rev-vdW-DF2 predicts that O substituting for N (site 2 of 2) in BN in P-6m2 (1 in 18) has a net spin magnetic moment per cell of 0.978 μ_B and a largest local magnetic moment (spin contribution) of 0.060 μ_B.